surface-fluorinated α-Al₂O₃(0001), 10.2 F nm⁻², ligand transfer F* + Al(CH3)3 → CH3* + AlF(CH3)2, which hands CH3 to a top Al atom (originally bonded to 2 O and 2 F; already with 2 CH3 in place of as many F), 1.37 nm² cell by r2SCAN+rVV10 (remark: this method missed its lab check on barriers; a lower path may exist; other bonds change too; the barrier may be largely the molecule's release from another site; the product has a lower form; the starting surface has a lower form) -> overall barrier (largest rise from any state to a later one, desorption included) 4.21 eV
LiF(100) surface, ligand transfer F* + Ga(NMe2)3 → NMe2* + GaF(NMe2)2, which hands NMe2 to a top Li atom (originally bonded to 5 F), 1.18 nm² cell by ωB97M-V//r2SCAN+rVV10 (remark: r2SCAN+rVV10 missed its lab check on barriers; a lower path may exist; no saddle was found; the product has a lower form) -> activation barrier (from the adsorbed state) 4.26 eV
hafnium carbide [Fm-3m], Ti_Hf, rich limits set by the pure elements or spontaneous vacancies, ignoring other compounds by r2SCAN meta-GGA (remark: not checked against measurements) -> solution energy (Hf-rich, Ti from bulk Ti) -0.25 eV, solution energy (C-rich, Ti from bulk Ti) -1.69 eV
aluminum nitride, Si_Al–V_N center, charge -1, spin 1/2, about Cs symmetry, nucleus: Al with 4 N at 1.86 to 1.90 Å, 5.24 Å from the atom with the most spin, mean of 2 alike by r2SCAN on HSE06 geometries (remark: the isotropic part lacks core polarization) -> isotropic ²⁷Al hyperfine coupling a 29.9 MHz, axial ²⁷Al hyperfine coupling b (A∥ = a + 2b) 1.80 MHz
gaseous RhCl(OH), name: chloro(hydroxo)rhodium by binary-encounter-Bethe (BEB) theory on G0W0 levels//ωB97X-D3(BJ) (remark: not checked against measurements) -> total electron-impact ionization cross section at 10 eV 0.00933 Å², total electron-impact ionization cross section at 12 eV 0.453 Å², total electron-impact ionization cross section at 15 eV 2.02 Å², total electron-impact ionization cross section at 20 eV 4.57 Å², total electron-impact ionization cross section at 30 eV 7.92 Å², total electron-impact ionization cross section at 50 eV 10.7 Å²
SiH₂Cl₂* → SiHCl₂* + H* step on CsCl-type RuSi(110) with Ru/Si termination and 16.5 Ru atoms nm⁻² of precoverage, 0.97 nm² cell by r2SCAN+rVV10//rev-vdW-DF2 (remark: not checked against measurements; the program warned about an electronic state; an adsorbed state may be short-lived; it may split as it lands; the surface itself rearranges) -> reaction energy (each species adsorbed separately) -2.54 eV
amorphous GaZnO_x (Ga/Zn = 1/1), O atom (bonded to 1 Ga and 2 Zn; 2.68 Å from the defect) at interstitial H (charge -1; as H on metal; nearest metals Zn at 1.6 Å, Zn at 1.8 Å, Ga at 2.8 Å, Zn at 2.9 Å and Zn at 2.9 Å) by r2SCAN meta-GGA (remark: such values missed their lab check; a learned potential made the glass; usually not the lowest form at this charge) -> quadrupole coupling C_Q of ¹⁷O 3.28 MHz, field-gradient asymmetry η 0.78
4H-silicon carbide, Mg_Si–Si_C center, on the hexagonal site of Si and the quasi-cubic site of C, net spin 1 μB at charge +1 and 0 μB at charge 0, in a metastable form at charge 0 by HSE06 hybrid DFT (remark: it has rearranged away from the named sites; one charge is never the lowest (negative U)) -> mass-weighted displacement ΔQ between the charge states (+1/0) 3.15 amu^½ Å, largest displacement of an atom between the charge states (+1/0) 0.43 Å
Cl/Si(100) at a coverage of 10.2 nm⁻² (substrate initially bare with p(2×2) buckled dimers), recoil ejection of Si from the surface, kick along the outward normal to the Si atom and not to its ligands, which has 1 Si-Si and 3 Si-Cl bonds to the surface or its ligands and lies 1.03 Å below the highest atom, 1.18 nm² cell at 0 K by r2SCAN meta-GGA (remark: this method missed its lab check on differences between elements' cohesive energies) -> frozen-atom removal energy (to take neutral Si far away with every atom frozen) 12.82 eV
2×1-reconstructed clean Ge(001), reaction PH2C(CH3)3(g) → PH2* + C(CH3)3* (dissociative adsorption; the two halves go to the two atoms of one dimer) at whichever two nearby dimer atoms give the lowest path (bare Ge and bare Ge), 2.56 nm² cell by HSE06-D3(BJ)//r2SCAN+rVV10 (remark: not checked against measurements) -> adsorption energy before reaction (negative if bound) -1.71 eV, reaction energy (from the separated reactants to the product) -2.18 eV
8-formula-unit KTaO₃ perovskite supercell with 6 Nb substituted for Ta, one quasi-random cell, stress-free, space group Cm by r2SCAN+rVV10 (remark: not checked against measurements; one mode may be slightly unstable) -> share of O in the valence band edge 1, share of Nb in the conduction band edge 0.70, share of Ta in the conduction band edge 0.17, share of O in the conduction band edge 0.11
GeH₂(OH)-SiH₃ + NH₄⁺/F⁻ (aqueous Ge–Si cleavage, SiGe cluster model), 3 further explicit waters, etchant at 1 mol/L, its parts already together, associative path by PBE0-D3(BJ)/SMD//B3LYP-D4 (remark: this method missed its lab check) -> Gibbs energy of the reactant complex relative to the separated reactants (25 °C) 20.7 kJ/mol, Gibbs energy of the first intermediate relative to the separated reactants (adduct, 25 °C) 34.1 kJ/mol, Gibbs energy of the second intermediate relative to the separated reactants (with the bond broken and a new group on the center, 25 °C) 130.1 kJ/mol, Gibbs energy of the third transition state relative to the separated reactants (H transfer, 25 °C) 131.1 kJ/mol, Gibbs energy of the product complex relative to the separated reactants (25 °C) 36.4 kJ/mol
polar o-phase (Pca21) ZrO₂ (111) film with 6 layers of metal ions and vacuum on both sides, polar axis c, with 1 × (OH⁻ added on the positive face and H⁺ added on the negative face), doped with 2 Gd for Zr and 1 O vacancy per 46 Å² cell, dopants in the outermost cation layer at the polarization's negative face by r2SCAN+rVV10 (remark: not checked against measurements; includes a lasting rearrangement of the host; sensitive to the arrangement of H; the k-mesh can miss a band edge; 4f levels left out) -> ionisation energy (polarization's positive face) 6.53 eV, ionisation energy (polarization's negative face) 5.36 eV, electron affinity (polarization's positive face) 2.51 eV, electron affinity (polarization's negative face) 1.33 eV, calculated band gap (counting any surface states) 4.0 eV
Ga₂O₃ (amorphous), Ga atom (bonded to 5 O; 1.62 Å from the defect) at an O vacancy (charge +2; the missing O was bonded to 3 Ga; nearest metals Ga at 1.6 Å, Ga at 2.1 Å, Ga at 2.2 Å, Ga at 3.1 Å and Ga at 3.3 Å) by LAK on r2SCAN geometries (remark: such values missed their lab check; a learned potential made the glass; includes a lasting rearrangement of the glass) -> quadrupole coupling C_Q of ⁷¹Ga 19.9 MHz
bare cubic TaN(100), distorted, C atom (bonded to 3 H and C; one of 8 alike) of intact adsorbed Ti(OiPr)4, coverage 0.65 per nm² by r2SCAN+rVV10 (remark: the thin slab distorts; the surface is metastable, as it has a lower form) -> bond length C-H 1.09 Å, bond length C-C 1.52 Å, height above the adsorbate-free surface's top heavy atom 2.8 Å
hexagonal lanthanum oxide, Hf_La–Sr_La center, charge +1, spin 1/2, about C1 symmetry, nucleus: O with 1 O at 2.42 Å and 5 La at 2.66 to 2.81 Å, with the most spin by r2SCAN on HSE06 geometries (remark: a lower, rearranged state exists; in a test radical the isotropic part was over 25% off the all-electron value) -> isotropic ¹⁷O hyperfine coupling a -96.0 MHz, axial ¹⁷O hyperfine coupling b (A∥ = a + 2b) -103 MHz